Within r²SCAN with HSE06 band edges, a Hf monovacancy ($\mathrm{V_{Hf}}$) in ordered Hf$_{0.75}$Ti$_{0.25}$O$_{2}$ (P$\bar{1}$, No. 2) (on the 2i (0.22, 0.29, 0.48) site) is found to have a number of unpaired spins in charge state +3 of 1, a number of unpaired spins in charge state +2 of 0.00, a number of unpaired spins in charge state +1 of 1, a number of unpaired spins in charge state 0 of 0.00, a number of unpaired spins in charge state -1 of 1 and a number of unpaired spins in charge state -2 of 0.00.
Within r²SCAN+rVV10 with HSE06 band edges, the N self-interstitial ($\mathrm{N_{i}}$) in La$_{4}$N$_{2}$Se$_{3}$ (C2/c, No. 15) (remark: further charges may be stable) is found to have a number of unpaired spins in charge state +3 of 0.00, a number of unpaired spins in charge state 0 of 1, a number of unpaired spins in charge state -1 of 0.00 and a number of unpaired spins in charge state -3 of 0.00.